Simulation summary

- α-quartz SiO2 (P3221), As on Si's site next to a vacancy of O, charge 0, spin 1/2, about C1 symmetry, nucleus: O with 2 Si at 1.62 to 1.63 Å, 1.63 Å from the atom with the most spin: HSE06 hybrid DFT smallest-magnitude principal value of the ¹⁷O hyperfine tensor -65.2 MHz, ¹⁷O principal hyperfine coupling constant (middle by magnitude) -66.1 MHz, ¹⁷O A-tensor eigenvalue of largest magnitude -82.9 MHz, A<sub>iso</sub>^core(¹⁷O) 2.95 MHz